Simulation summary

Calculations on 27H-SiC (+1% (0001) biaxial strain) with Tersoff (force field) yield a ΔE vs. the undeformed cell of 3.564 meV per atom and a mean in-plane stress (negative in compression) of 5.737 GPa. Calculations on Ag2Sb2MnSe6 (C2/c) with HSE06 yield a density of states N(E) averaged over approximately E_F ± 0.4 eV of 0.331 states/eV per atom, an electron spin polarization in an energy window around E_F of 31.51 % and a max. atomic spin moment m_s of 4.354 Bohr magnetons. Calculations on GaIn3P3As (#8) with LDA (remark: doubtful: it includes the strain energy of another functional's geometry) yield a formation energy per atom of -0.2 eV atom⁻¹. Calculations on Ni2RhW (#123) (constrained to the TaRhNi2 lattice) with PET-OMat-S (machine-learned potential) yield a C44 of 107.0 GPa, a Poisson's ratio (Voigt–Reuss–Hill average) of 0.353, a longitudinal wave speed c_L in a polycrystal of 5.020 km/s, an aggregate shear-wave velocity V_S of 2.391 km/s and an elastic Debye temperature θ_D of 338.8 K. With r2SCAN, we obtain for LuLaP2 (#123) (P2/m ordered phase, 67% dissimilar pairs) a density of states N(E) averaged over approximately E_F ± 0.4 eV of 0.110 states/eV per atom and a relative energy vs. R-3m ordering of 72.86 meV per atom. With TASK, we obtain for GeSe2 (#122) (+0.8% (001) biaxial strain) a theoretical smallest direct gap of 2.873 eV. In the lab, unstrained GeSe2 (P21/c) shows a band gap of 2.5 eV (crystalline). With r2SCAN, we obtain for In2Si2O7 (#227) (under 5 GPa pressure) a harmonic mean of the directional hole effective masses of 1.604 m₀. With HISS, we obtain for BaSi4O9 (C2) an aggregate shear-wave velocity V_S of 3.994 km/s and an elastic Debye temperature θ_D of 595.1 K. Calculations on In2Co (#70) (under 7.5 GPa pressure) with PBEsol yield a theoretical electronic band gap of 0.0 eV. Calculations on Mo6Nb5Ta (#71) with r2SCAN yield a longest Ta bond length in the first coordination shell of 2.791 angstrom. Calculations on Rh3W (#139) with r2SCAN yield a density of states N(E) averaged over approximately E_F ± 0.2 eV of 0.659 states/eV per atom, a Voigt–Reuss–Hill shear modulus of 163.4 GPa, a Hill-averaged Young's modulus of 416.7 GPa, a ΔE (vs. P63/mmc phase) of 42.60 meV per atom, a Poisson's ratio (Voigt–Reuss–Hill average) of 0.275 and a longitudinal wave speed c_L in a polycrystal of 6.026 km/s. Calculations on WMo3Se8 (P-6m2) (-2% biaxial strain in the (0001) plane) with MACE-MPA-0+D3(BJ) (machine-learned potential) yield a ΔE vs. the undeformed cell of 11.45 meV per atom and a mean in-plane stress (negative in compression) of -4.689 GPa.